Simulation summary

- Mg8Hg7ZnSi16As32 in I-4: r²SCANh volume 23 Å³ per atom
- NdIrIn2 in Cmcm: r²SCAN+rVV10 volume 22 Å³ per atom
- Ba24Sr11ZrO36 in Pmmm: r²SCAN volume 20 Å³ per atom
- SrLaScTiO6 in Pc, spin-unpolarized: r²SCAN volume 13 Å³ per atom